First-principles data

Nb5Ni (space group Cmmm), (010) surface, 13.2 Å film; DFT-HSE06; calculated band gap 0.00 eV
Al3Cd2InO8 (space group R-3m); MACE-MPA-0 (machine-learned potential); transverse speed of sound in a polycrystal 3.402 km/s; elastic Debye temperature 500.2 K
Bi2PtSc6 (space group P31m), point defect Sc_{i}[0], 27-atom cell; DFT-r2SCAN; density of states within about 0.4 eV of the Fermi level 0.884 states/eV per atom
In3Pd2Y3 (space group P31m); r²SCAN+rVV10+SOC; density of states within about 0.4 eV of the Fermi level 0.544 states/eV per atom
Ba2In3SnZn4 (space group C222), point defect Ga_{Zn} (site 2 of 3), 1 in 12; DFT-HSE06; density of states within about 0.4 eV of the Fermi level 0.328 states/eV per atom
AlN8Sc4Y3 (space group P2), point defect Al_{Sc}[0] (site 4 of 4), 32-atom cell, from the pure elements; DFT-r2SCAN; formation energy 2.24 eV
Ba2SrS3 (space group Immm), (100) surface, 11.0 Å film; DFT-HSE06; ionization potential 4.33 eV
AgMgZn2 (space group I4/mmm), point defect Au_{Zn}, 1 in 16; DFT-r2SCAN; density of states within about 0.4 eV of the Fermi level 0.261 states/eV per atom